DFT results

B8 baria, calcium incorporated on the barium sublattice (Ca<sub>Ba</sub>), sublattice concentration 1/18 by PBEsol+D3(BJ) (remark: doubtful: it includes the strain energy of another functional's geometry) -> substitution energy E<sub>sub</sub> -0.1 eV
CaPdSi [P2<sub>1</sub>/c], cobalt incorporated on the palladium sublattice (Co<sub>Pd</sub>), sublattice concentration 1/8 by BEEF-vdW (remark: doubtful: it includes the strain energy of another functional's geometry) -> substitution energy E<sub>sub</sub> 1.1 eV
MgLaY [I4mm], cadmium incorporated on the magnesium sublattice (Cd<sub>Mg</sub>), sublattice concentration 1/9 by r2SCAN+SOC (remark: doubtful: it includes the strain energy of another functional's geometry) -> substitution energy E<sub>sub</sub> -0.5 eV
Cu3Au-type VIr<sub>3</sub>, niobium incorporated on the vanadium sublattice (Nb<sub>V</sub>), sublattice concentration 1/8 by rev-vdW-DF2 (remark: doubtful: it includes the strain energy of another functional's geometry) -> substitution energy E<sub>sub</sub> -0.4 eV
Sr<sub>3</sub>HfFe<sub>2</sub>O<sub>9</sub> [P-3m1], ruthenium incorporated on the iron sublattice (Ru<sub>Fe</sub>), sublattice concentration 1/6 by r²SCAN (remark: doubtful) -> substitution energy E<sub>sub</sub> 0.6 eV
LaYTa<sub>2</sub>O<sub>8</sub> [C2], zirconium incorporated on the tantalum sublattice (Zr<sub>Ta</sub>) (site 1 of 2), sublattice concentration 1/4 by MACE-MPA-0 (machine-learned potential) -> substitution energy E<sub>sub</sub> 0.7 eV
HfZr<sub>3</sub>NbS<sub>10</sub> [P3m1], antimony incorporated on the sulfur sublattice (Sb<sub>S</sub>) (site 7 of 10), sublattice concentration 1/30 by rev-vdW-DF2 -> substitution energy E<sub>sub</sub> 3.2 eV
MgZn<sub>3</sub>STe<sub>3</sub> [Amm2], phosphorus incorporated on the sulfur sublattice (P<sub>S</sub>), sublattice concentration 1/4 by GGA-PBEsol -> substitution energy E<sub>sub</sub> 1.4 eV
Ag<sub>4</sub>InBi [F-43m], cadmium incorporated on the indium sublattice (Cd<sub>In</sub>), sublattice concentration 1/4 by PET-OMat-S (machine-learned potential) -> substitution energy E<sub>sub</sub> 0.1 eV
TiNbZnSn [Pmmm], antimony incorporated on the tin sublattice (Sb<sub>Sn</sub>), sublattice concentration 1/8 by r²SCAN -> substitution energy E<sub>sub</sub> 0.1 eV
LiCu2SbSe4 [I-42m], Pb substituting for Sb, 1 in 4 by BEEF-vdW (remark: doubtful: it includes the strain energy of another functional's geometry) -> substitution energy E<sub>sub</sub> 0.0 eV
Sc<sub>3</sub>In<sub>3</sub>Al<sub>2</sub>N<sub>8</sub> [P3m1], cobalt incorporated on the aluminum sublattice (Co<sub>Al</sub>) (site 2 of 2), sublattice concentration 1/4 by HSE (remark: doubtful: it includes the strain energy of another functional's geometry) -> substitution energy E<sub>sub</sub> 3.8 eV